## NaNi₂AlO₆ (space group Pnma), (001) surface plane, no spin
r2SCAN+U+rVV10 results
surface formation energy: 1.40 J m⁻²

## Ba11PbBi8Te4O36 (space group P1), element: O, temperature: 1200, vacancies: 2
PET-MAD corrected by r2SCAN, by classical dynamics results
remark: an upper limit
log10 O self-diffusivity (or upper limit) in MD simulations with a DFT-corrected force field at T = 1200 K and 2% O-site vacancy concentration: -7.13 cm²/s
log σ_ion (or upper bound) for O at T = 1200 K and 2% O-site vacancy concentration: -1.81 log₁₀ of S/cm

## CaMgBiI (space group P-3m1)
HSE06 hybrid DFT results
calculated E_gap: 1.91 eV

## Ni₈Al₂Si (space group Cmmm), (010) surface plane
r2SCAN meta-GGA results
work function Φ: 4.58 eV